Computed values

compound	symmetry	case	theory	remark	binding energy E_b of the defect pair (negative for attraction) [eV]
Ge3Si3SeN7	#1	intermediate defect pair	RPBE	doubtful: it includes the strain energy of another functional's geometry	-2.932
Al9Sc9S2N16	#8	intermediate defect pair	DFT (PBE)	-	-1.571
Ge9Si11P	Cm	close pair	DFT (PBEsol)	doubtful	0.263
Zn4Cd4Mg2TeS9	#160	well-separated dopants	PET-OMAD-S (machine-learned potential)	doubtful: the cells may differ in a second way, such as a distortion that only some of them made, so their differences needn't come from the stated change	-0.468
Si6ON7	#1	intermediate defect pair	PBE+D3	doubtful: it includes the strain energy of another functional's geometry	-1.115
Y6O8Cl	#1	well-separated dopants	r2SCAN meta-GGA	-	0.596
Zn9Hg9P2S16	#8	well-separated dopants	r2SCAN meta-GGA	doubtful: the reference from which the result counts may be unsound	0.089
Ge3Si12P	#1	well-separated dopants	r2SCAN meta-GGA	doubtful	-0.020
Ge4CoSi11	#8	closely spaced impurity pair	DFT (PBE)	doubtful: it includes the strain energy of another functional's geometry	-0.318
Al9Ga3O16N2	#1	intermediate defect pair	r2SCAN+D3(BJ)	doubtful: it includes the strain energy of another functional's geometry	0.179
Al12Ga6P3Si2As13	#157	closely spaced impurity pair	PET-OMat-S (machine-learned potential)	-	-0.002
Pb5AlS2Se2Te2	#8	closely spaced impurity pair	MACE-MPA-0 (machine-learned potential)	-	0.114
Sb2Se25	P1	close pair	DFT (PBEsol)	doubtful	0.420
In7Sb7S7P2Te12	#1	closely spaced impurity pair	r2SCAN+D4+SOC	doubtful: it includes the strain energy of another functional's geometry	0.641
Ga2Zn16Se3S6Te9	#1	closely spaced impurity pair	AM05	doubtful: it includes the strain energy of another functional's geometry	-0.603
Zn9Te8Cl	#160	well-separated dopants	MACE-MPA-0 (machine-learned potential)	-	0.314